HISS run on ScAsSe (Pnma), (001) surface, 13.6 Å film finished: ionization potential = 5.2 eV
r2SCAN+D3(BJ) run on monoclinic HfZr3S6Se2 (P2/m), vanadium on the Zr site (site 3 of 3), sublattice concentration 1/6 finished: substitution energy = 2.9 eV
r2SCAN run on monoclinic Co3Se4 (C2/m) finished: longitudinal speed of sound in a polycrystal = 4.221 km/s, transverse speed of sound in a polycrystal = 2.554 km/s, elastic Debye temperature = 328.2 K
PBEsol run on Ba2SrCaTe4 (P2/m), As substituting for Te (next to 3 Ba, 2 Ca and 1 Sr), 6.25% As (remark: doubtful: the moment doesn't fit the electron count, so bands are partly filled on this k-mesh) finished: net spin moment of the cell = 0.509 μB, largest spin moment on one atom = 0.268 μB
r2SCAN-L run on tetragonal PdAuIn4 (P4/mmm), neutral B in an interstitial position (B(i)), 24 atoms/cell finished: density of states within about 0.4 eV of the Fermi level = 0.329 states/eV per atom
PBEsol run on orthorhombic Hf2WTiO8 (Cmm2) finished: net magnetic moment = 0.2 μB per atom
r2SCAN+rVV10 run on cubic Mg2C (Fm-3m), Sn on the Mg site (Sn(Mg)), sublattice concentration 1/32 (remark: doubtful: the moment doesn't fit the electron count, so bands are partly filled on this k-mesh) finished: net spin moment of the cell = 0.963 μB, largest spin moment on one atom = 0.010 μB
r2SCAN+SOC run on YPtSn (P31m) finished: density of states within about 0.4 eV of the Fermi level = 0.318 states/eV per atom
PBEsol run on YScSi (I4/mmm) finished: calculated band gap = 0.0 eV
r2SCAN+D3(BJ) run on monoclinic ZrS3 (P21/m), La on the Zr site (La(Zr)), sublattice concentration 1/8 finished: lattice constant a = 5.167 Å, lattice constant b = 3.700 Å, lattice constant c = 9.123 Å, mean distance from the doped site to its 8 nearest neighbours = 2.905 Å, change in volume per atom = 3.916 %
r2SCAN run on Ag2CrGaF8 (Cmmm), neutral F vacancy (next to 1 Cr), 24-atom cell, from the pure elements finished: formation energy = 4.6 eV
vdW-DF run on Au8InSn2 (C2/m), (001) surface, 19.3 Å film (remark: doubtful: it includes the strain energy of another functional's geometry) finished: surface energy = 0.6 J/m²